formula & space group & system & method & remark & ²⁹Si principal hyperfine coupling constant (smallest in magnitude) [MHz] & intermediate-magnitude principal value of the ²⁹Si hyperfine tensor [MHz] & largest-magnitude principal value of the ²⁹Si hyperfine tensor [MHz] \\
\hline
diamond cubic Si & Fd-3m & Au on Si's site next to interstitial Mn, charge 0, spin 2, about Cs symmetry, nucleus: Si with 3 Si at 2.33 to 2.38 Å, 1 Au at 2.47 Å and 1 Mn at 2.73 Å, 2.73 Å from the atom with the most spin, mean of 2 alike & DFT-HSE06 & sensitive to the k-mesh; the isotropic part lacks core polarization & 13.7 & 16.2 & 29.1 \\
4H-SiC & P63mc & Ti on Si's site next to interstitial O, 4H polytype, charge -1, spin 1/2, on the quasi-cubic site of Si, about Cs symmetry, nucleus: Si with 4 C at 1.84 to 1.91 Å, 2.97 Å from the atom with the most spin, mean of 2 alike & DFT-HSE06 & this charge is never the stable one; sensitive to the k-mesh; rough, as it's sensitive to the k-mesh; the isotropic part lacks core polarization & -5.31 & -5.51 & -11.2 \\
hafnium silicate & I4_1/amd, no. 141 & Ti-vacancy pair (Ti(Hf)–V(O)), charge +1, spin 1/2, about Cs symmetry, nucleus: Si with 4 O at 1.62 to 1.63 Å, 3.46 Å from the atom with the most spin & DFT-HSE06 & the isotropic part lacks core polarization & -4.84 & -4.93 & -6.92 \\
disilicon dinitride oxide & Cmc2_1, no. 36 & C-C pair (C(N)–C(N)), charge -1, spin 1/2, about C1 symmetry, nucleus: Si with 1 O at 1.64 Å, 2 N at 1.72 to 1.73 Å and 1 C at 1.79 Å, 1.79 Å from the atom with the most spin & DFT-HSE06 & the isotropic part lacks core polarization & 29.3 & 33.3 & 34.2 \\